Calculated properties

We ran HSE06 on CaCrRh2 (space group P4/mmm) (at 3 GPa) and found that its density of states within about 0.2 eV of the Fermi energy is 0.454 states/eV per atom, its spin polarisation near the Fermi level is 33.35 % and its largest single-site spin moment (m_max) is 3.013 μB.
We ran HSE06 on PtNi3Al4 (space group Im-3m) and found that its density of states within about 0.2 eV of the Fermi energy is 0.273 states/eV per atom, its isotropic shear modulus μ (Hill approximation) is 68.14 GPa, its Hill-averaged Young's modulus is 181.2 GPa, its elastic stiffness coefficient c11 is 217.1 GPa, its elastic stiffness coefficient c12 is 156.8 GPa and its elastic stiffness coefficient c44 is 116.6 GPa.
We ran PBEsol on TiTa4Re5 (space group P4/mmm) (constrained to the TiTa4Mn5 lattice) and found that its density of states within about 0.2 eV of the Fermi energy is 0.470 states/eV per atom, its isotropic shear modulus μ (Hill approximation) is 209.3 GPa, its Hill-averaged Young's modulus is 550.6 GPa, its elastic stiffness coefficient c11 is 790.6 GPa, its elastic stiffness coefficient c12 is 343.8 GPa and its elastic stiffness coefficient c13 is 352.0 GPa.
We ran r2SCAN on V2MoSn (space group Ama2) and found that its density of states within about 0.2 eV of the Fermi energy is 0.536 states/eV per atom.
We ran r2SCAN on NiCoSn8 (space group C222) (constrained to the NiAuSn8 lattice) and found that its density of states within about 0.2 eV of the Fermi energy is 0.475 states/eV per atom.
We ran rSCAN on Mn2CoIn (space group F-43m) (remark: doubtful) and found that its density of states within about 0.2 eV of the Fermi energy is 0.395 states/eV per atom, its average electron speed at the Fermi level is 2.806 10⁵ m/s, its spin polarisation near the Fermi level is 46.63 % and its largest single-site spin moment (m_max) is 3.445 μB.
When Pt3S3TeSe2 (space group Cm) (-1.6% (001) biaxial strain) is calculated with WC, the density of states within about 0.2 eV of the Fermi energy is 0.211 states/eV per atom.
When Sc5RhCu4 (space group P4/mmm) is calculated with r2SCAN, the density of states within about 0.2 eV of the Fermi energy is 0.579 states/eV per atom.
We ran OFR2 on CoPd3 (space group R-3m) (at 10 GPa) and found that its density of states within about 0.2 eV of the Fermi energy is 0.967 states/eV per atom, its average electron speed at the Fermi level is 3.843 10⁵ m/s, its spin polarisation near the Fermi level is -43.52 % and its largest single-site spin moment (m_max) is 2.021 μB. Measurements on CoPd3 (phase not stated) at ambient pressure find an ordered moment of 1.92 μB (for Co, neutron diffraction).
When Sr2Zr2N5 (space group P4/mmm) is calculated with r2SCAN, the density of states within about 0.2 eV of the Fermi energy is 0.513 states/eV per atom, the isotropic shear modulus μ (Hill approximation) is 37.14 GPa, the Hill-averaged Young's modulus is 100.7 GPa, the elastic stiffness coefficient c11 is 187.3 GPa, the elastic stiffness coefficient c12 is 98.72 GPa and the elastic stiffness coefficient c13 is 82.17 GPa.
When SnGe2S4Te2 (space group Cm) (constrained to the Ti2SnS4Te2 lattice) is calculated with r2SCAN+rVV10, the density of states within about 0.2 eV of the Fermi energy is 0.214 states/eV per atom.
We ran r2SCAN on MgCdHg2S4 (space group P4mm) and found that its density of states within about 0.2 eV of the Fermi energy is 0.184 states/eV per atom.
When Ta3NbW2C3 (space group P3m1) is calculated with WC, the density of states within about 0.2 eV of the Fermi energy is 0.356 states/eV per atom.
When epsilon-nickel nitride is calculated with r2SCAN, the density of states within about 0.2 eV of the Fermi energy is 0.569 states/eV per atom.
We ran PBEsol+SOC on TiPt3SiGe (space group P-6m2) and found that its density of states within about 0.2 eV of the Fermi energy is 0.630 states/eV per atom, its largest single-site spin moment (m_max) is 0.301 μB and its largest orbital moment magnitude on any atom is 0.027 μB.
When Zr2TaS5Te (space group Cm) (+1% (001) biaxial strain) is calculated with rVV10, the density of states within about 0.2 eV of the Fermi energy is 0.462 states/eV per atom, the energy difference ΔE with respect to the unstrained lattice is 1.856 meV atom⁻¹ and the half-trace of the in-plane stress tensor (compression negative) is 1.221 GPa.
When MnFeGe (space group Pmmn) (+2.4% (001) biaxial strain) is calculated with r2SCAN, the density of states within about 0.2 eV of the Fermi energy is 0.540 states/eV per atom, the spin polarisation near the Fermi level is -36.90 %, the largest single-site spin moment (m_max) is 3.555 μB, the element-resolved orbital moment for the most magnetic element is 0.017 μB, the energy difference ΔE with respect to the unstrained lattice is 7.707 meV atom⁻¹ and the half-trace of the in-plane stress tensor (compression negative) is 3.366 GPa.
We ran PBEsol on Ni3Sb (space group Pm-3m) and found that its density of states within about 0.2 eV of the Fermi energy is 0.885 states/eV per atom, its average electron speed at the Fermi level is 2.761 10⁵ m/s, its isotropic shear modulus μ (Hill approximation) is 72.04 GPa, its Hill-averaged Young's modulus is 192.0 GPa, its elastic stiffness coefficient c11 is 276.6 GPa and its elastic stiffness coefficient c12 is 148.6 GPa.
When BS (boron monosulfide) (space group P6_3mc) is calculated with rev-vdW-DF2, the density of states within about 0.2 eV of the Fermi energy is 0.338 states/eV per atom and the structural energy difference relative to the R-3m form is 878.6 meV atom⁻¹.
We ran HSE06 on Nb2TaSiGe5 (space group C2) and found that its density of states within about 0.2 eV of the Fermi energy is 0.308 states/eV per atom.
When Co2NiCu3Sn2 (space group Pm) is calculated with LDA, the density of states within about 0.2 eV of the Fermi energy is 0.808 states/eV per atom, the spin polarisation near the Fermi level is -34.21 % and the largest single-site spin moment (m_max) is 0.842 μB.
When C11b niobium disilicide (shear strain of +6.75% between the [100] and [001] directions) is calculated with HSE03, the density of states within about 0.2 eV of the Fermi energy is 0.268 states/eV per atom and the average electron speed at the Fermi level is 7.821 10⁵ m/s.
When MgAu5Hg2 (space group I4/mmm) is calculated with r2SCAN, the density of states within about 0.2 eV of the Fermi energy is 0.299 states/eV per atom.
We ran HSE06 on WAlO4 (space group Cmmm) (+1.5% uniaxial strain along [010]) and found that its density of states within about 0.2 eV of the Fermi energy is 0.056 states/eV per atom, its energy difference ΔE with respect to the unstrained lattice is 2.553 meV atom⁻¹ and its uniaxial stress (tension positive) is 5.436 GPa.
We ran LDA (VWN) on Tl2InBi3 (space group P4/mmm) and found that its density of states within about 0.2 eV of the Fermi energy is 0.481 states/eV per atom.
We ran optB86b-vdW+SOC on CaTi2In4 (space group I4/mmm) and found that its density of states within about 0.2 eV of the Fermi energy is 0.929 states/eV per atom.
We ran HSE06 on CeNiAl (space group P-62m) (remark: doubtful: the average over energy may be far from the value at the Fermi level itself, and can even change the other way) and found that its density of states within about 0.2 eV of the Fermi energy is 0.275 states/eV per atom.
We ran LAK on HfTi4N5 (space group Immm) (under uniaxial strain of +1% in the [010] direction) and found that its density of states within about 0.2 eV of the Fermi energy is 0.398 states/eV per atom.
We ran PBEsol on GdYSb2 (space group R-3m) and found that its density of states within about 0.2 eV of the Fermi energy is 0.164 states/eV per atom, its average electron speed at the Fermi level is 6.003 10⁵ m/s, its spin polarisation near the Fermi level is -0.88 % and its largest single-site spin moment (m_max) is 6.787 μB.
We ran HSE06 on Sn2CdHgTe4 (space group P2/m) and found that its density of states within about 0.2 eV of the Fermi energy is 0.194 states/eV per atom.
When AgAu2Pb (space group Cmc2_1) (-1.5% (100) biaxial strain) is calculated with PBEsol (remark: doubtful), the density of states within about 0.2 eV of the Fermi energy is 0.386 states/eV per atom and the energy difference ΔE with respect to the unstrained lattice is 0.927 meV atom⁻¹.
When Cr8Al (space group C2/m) (constrained to the V8Al lattice) is calculated with PBEsol, the density of states within about 0.2 eV of the Fermi energy is 0.931 states/eV per atom.